- V$_2$OBr$_2$ (I4/mmm, tetragonal): r²SCAN+U largest atomic moment 2.08 μB, magnetisation 0.00 T, lead of parallel spins over the best other order -254 meV per magnetic atom
- CrSr$_3$O$_5$ (Pmmm, orthorhombic): r²SCAN+U+rVV10 largest atomic moment 1.64 μB, magnetisation 0.00 T, size of the spin polarisation at Fermi level 0.0 %, lead of parallel spins over the best other order -6 meV per magnetic atom
- Pt$_2$IrV (Cmcm, orthorhombic): r²SCAN largest atomic moment 0.85 μB, magnetisation 0.10 T, size of the spin polarisation at Fermi level 34 %, lead of parallel spins over the best other order 12 meV per magnetic atom
- Fe$_3$Mn$_2$F$_{15}$ (C2/c, monoclinic): r²SCAN+U largest atomic moment 4.08 μB, magnetisation 0.37 T, lead of parallel spins over the best other order -75 meV per magnetic atom
- Fe$_2$P$_2$O$_7$ (iron(II) pyrophosphate) (Pmn2$_1$, orthorhombic): r²SCAN+U largest atomic moment 3.33 μB, magnetisation 0.00 T, lead of parallel spins over the best other order -5 meV per magnetic atom
- FeCoAs2 (Pmc21): r²SCAN largest atomic moment 2.05 μB, magnetisation 0.00 T, size of the spin polarisation at Fermi level 0.0 %, lead of parallel spins over the best other order -52 meV per magnetic atom
- PbCo$_2$H$_3$P$_3$O$_9$ (R3m, rhombohedral): r²SCAN+U largest atomic moment 2.64 μB, magnetisation 0.00 T, lead of parallel spins over the best other order -3 meV per magnetic atom
- NiLiF$_4$ (Cmm2, orthorhombic): r²SCAN+U largest atomic moment 2.22 μB, magnetisation 0.32 T
- CoFe2O4 (P4122): HSE06 largest atomic moment 3.98 μB, magnetisation 0.48 T, lead of parallel spins over the best other order -200 meV per magnetic atom; vs observed: CoFe2O4 (Fd-3m): saturation magnetisation 0.503 T (298 K)
- W$_2$Cs$_3$Cl$_9$ (P$\bar{3}$m1, trigonal): r²SCAN+U+rVV10 largest atomic moment 1.83 μB, magnetisation 0.00 T, lead of parallel spins over the best other order -45 meV per magnetic atom
- CrAlBe$_2$O$_5$ (Cc, monoclinic): PBE largest atomic moment 2.38 μB, magnetisation 0.45 T, lead of parallel spins over the best other order 1 meV per magnetic atom
- CuGdS$_2$ (P2$_1$/c, monoclinic): r²SCAN largest atomic moment 6.97 μB, magnetisation 0.00 T, lead of parallel spins over the best other order -1 meV per magnetic atom